First-principles data

According to rVV10, Ga₃Nb₃Ti₃ZrHf₂ [Cmm2] (remark: doubtful: it includes the strain energy of another functional's geometry) has an energy of mixing from HfTiNbGa and ZrTiNbGa in the P4mm structure of 0.266 meV/atom.